When Na4ScO2F3 (R-3m) (element: Na, temperature: 800, vacancies: 2) is calculated with PET-MAD, by classical dynamics, the activation energy of sodium self-diffusion with 2% vacancies on the sodium sublattice from molecular dynamics with a universal machine-learning interatomic potential is 0.69 eV.
We ran PET-MAD, by classical dynamics on anticotunnite sodium monosulfide (element: Na, temperature: 600, vacancies: 2) (remark: the mean slope of a curved Arrhenius plot) and found that its activation energy of sodium self-diffusion with 2% vacancies on the sodium sublattice from molecular dynamics with a universal machine-learning interatomic potential is 0.18 eV.